[optB88-vdW//rev-vdW-DF2] CH4 adsorbed on Ir(111) precovered with 7.8 CH3 per nm², 1.03 nm² cell (remark: the same calculation in rev-vdW-DF2 missed its lab check on clean surfaces): adsorption energy (negative if bound) = -0.16 eV, change in adsorption energy from the clean surface (positive if weaker) = 0.01 eV
[HSE06 on r2SCAN geometries] cubic HfN in Fm-3m, W interstitial migration (remark: not checked against measurements; a hybrid on so coarse a k-mesh is unreliable in a metal): migration barrier (in all three dimensions) = 1.96 eV
[LAK on r2SCAN geometries] a-Ga-Zn-O (cation ratio Ga:Zn = 5:1), Ga atom (bonded to 5 O at 1.83 to 2.07 Å), defect-free, quenched sample 1 (remark: such values missed their lab check; a learned potential made the glass): quadrupole coupling C_Q of ⁷¹Ga = -24.5 MHz
[r2SCAN meta-GGA] amorphous In-Ga-Zn-O (In:Ga:Zn = 2:3:1), O atom (bonded to 4 In; to 3 In without the defect; 3.99 Å from the defect) at interstitial H (charge -1; as H on metal; nearest metals In at 1.8 Å, In at 2.1 Å, Ga at 2.9 Å, In at 3.0 Å and Ga at 3.4 Å) (remark: not checked against measurements; a learned potential made the glass; usually not the lowest form at this charge; without the cell's charged background, about 0.2 eV higher per unit of positive charge; with the core hole its sign may differ): initial-state O 1s binding-energy shift (relative to its element's mean in the defect-free film) = -0.69 eV, initial-state O 1s binding-energy shift (relative to the same atom without the defect) = -0.51 eV
[HSE06-D3(BJ)//r2SCAN+rVV10] fluorinated (-111) surface of monoclinic HfO2 with 18.3 F atoms per nm², reaction Hf(acac)* + F* + Hacac(g) → Hf(acac)2* + HF(g) at a top Hf atom (originally bonded to already come out onto the surface, 6.3 Å from its site, and has 6 F), in a rebuilt form of the surface, 1.31 nm² cell (remark: not checked against measurements; the surface has many rebuilt forms, and lower ones may exist; the surface is metastable, as it has a lower form): reaction energy of the ligand's uptake = -0.82 eV
[r2SCAN+rVV10//rev-vdW-DF2] reaction Al(CH3CH(CH2)CH3)2(Cp)* → Al(CH3CH(CH2)CH3)(Cp)* + CH3CH(CH2)CH3* on Al-terminated γ-TiAl(110) (remark: this method puts whole depositions too far uphill; the slab's lower magnetic state isn't used): reaction energy (each species adsorbed separately) = -0.52 eV
[HSE06 hybrid DFT] monoclinic HfO2, Ag interstitial migration, path: the lowest for long-range travel, charge +1 (remark: not checked against measurements): migration barrier = 2.58 eV
[scalar-relativistic PBE0] H–Au pair (neutral atoms, isolated), lowest electronic state found, classical scattering by the repulsive part of the potential, by centre-of-mass energy (remark: not checked against measurements): momentum-transfer cross section (at 100 eV) = 1.17 Å², momentum-transfer cross section (at 300 eV) = 0.597 Å², momentum-transfer cross section (at 1000 eV) = 0.235 Å², momentum-transfer cross section (at 3000 eV) = 0.0868 Å²
[r2SCAN + T-matrix and Boltzmann transport] InAs, Y dopant on an In site (YIn), neutral, 1e20 defects/cm³ (remark: this method missed its lab check; the host's gap nearly or wholly closes in this functional): mean phonon-defect scattering rate from the force-constant change alone (0.5 THz) = 0.25 ns⁻¹, mean phonon-defect scattering rate from the force-constant change alone (1 THz) = 11 ns⁻¹, mean phonon-defect scattering rate from the force-constant change alone (1.5 THz) = 54 ns⁻¹, mean phonon-defect scattering rate from the force-constant change alone (2 THz) = 21 ns⁻¹
[r2SCAN+rVV10] t-HfO2:Al (P42/nmc) with 6.25% Al on the cation sublattice and 1.56% charge-compensating V_O on the O sublattice, clamped to the polar phase's (111) plane at +1% biaxial strain, in its own lowest orientation, one quasi-random Hf30Al2O63 cell (remark: the tetragonal cell is distorted, and is tetragonal only on average): volume per cation site = 33.32 Å³, mean in-plane stress (positive if tensile) = 3.4 GPa
[r2SCAN+rVV10] Si0.5Ge0.5(100)-2×1 with one H saturating the dangling bond of each dimer atom, etch step (*Si)2(*SiH)Ge(OH) + H2O(g) → (*Si)2Ge(OH)2 + *SiH2 (H2O breaking the Ge-Si dimer bond), at the Ge that starts bonded to O at 1.81, Si at 2.40, Si at 2.42 and Si at 2.46 Å, whose 2.46 Å bond breaks, 1.22 nm² cell (remark: this method missed its lab check on barriers; one random arrangement of the alloy): activation barrier (from the adsorbed state) = 1.47 eV, transition-state energy (relative to the separated reactants) = 0.95 eV, reverse barrier = 1.32 eV
[r2SCAN-D4//ωB97X-D3(BJ)] electron-impact fragmentation of AgCl(PH3) gas into the cation Ag(PH3)⁺ and the atomic anion Cl⁻ (remark: not checked against measurements): thermochemical threshold energy at 0 K = 6.77 eV